Simulation summary

C12H12Br4CuN2 [P-1], at 4 GPa; r2SCAN+D3(BJ); near-Fermi-level density of states (DOS, window half-width ≈ 0.4 eV): 0.080 states/eV per atom
NiCu4Pt2Rh [No. 139], -1.5% equibiaxial strain in (001), other strain components zero; r2SCAN+SOC; near-Fermi-level density of states (DOS, window half-width ≈ 0.2 eV): 1.159 states/eV per atom; E_strained − E_unstrained: 8.718 meV/atom; average in-plane stress (tensile positive): -7.462 GPa
HfY2O5 [No. 63]; r2SCAN; volume per atom: 15 Å³/atom
NiCr5Te8 [No. 10], -1% biaxial strain parallel to (001); PBEsol; near-Fermi-level density of states (DOS, window half-width ≈ 0.4 eV): 0.509 states/eV per atom; spin polarization near the Fermi level: 35.02 %; largest atomic spin magnetic moment: 2.988 μ_B; E_strained − E_unstrained: 1.427 meV/atom; average in-plane stress (tensile positive): -0.964 GPa
CuSnO3 [R-3]; r2SCAN; volume per atom: 11 Å³/atom
LiCa4TaNb2O12 [I4/mmm]; GW (G0W0 from r2SCAN); calculated E_gap: 4.2 eV
Pd2AuTl [P42/mmc], at 2 GPa; WC; near-Fermi-level density of states (DOS, window half-width ≈ 0.4 eV): 0.371 states/eV per atom
Ga2CuMn [No. 123]; PBEsol; ΔHf: -0.1 eV atom⁻¹
In2MnZr2S6 [C2/m]; MACE-MPA-0 (machine-learned potential); volume per atom: 24 Å³/atom
Ni2Co3Mo3 [No. 25]; r2SCAN (remark: doubtful); lowest Γ-point phonon frequency excluding acoustic modes (imaginary reported as negative): 114.6 cm⁻¹
Ti3Ge2SiN8 [No. 160]; SevenNet-0 (machine-learned potential); elastic stiffness constant C44: 96.93 GPa; Poisson's ratio νH in the Hill approximation: 0.289; longitudinal sound velocity vl (polycrystalline): 8.614 km s⁻¹; aggregate shear-wave velocity VS: 4.691 km s⁻¹; elastic-constant Debye temperature TD: 716.1 K
SnZrHfSe6 [No. 148], ordered, space group R-3, 100% unlike pairs; HSE06+D3; calculated E_gap: 0.8 eV